Calculated properties

delafossite AgAlO2 (R-3m) by r2SCAN+rVV10 -> magnetic moment 0.00 μB/atom